Computed values

Zn2TeS (space group I-42d, #122) by HSE06, on the structure from r2SCAN+rVV10 => high-frequency dielectric constant (HSE06) 6.38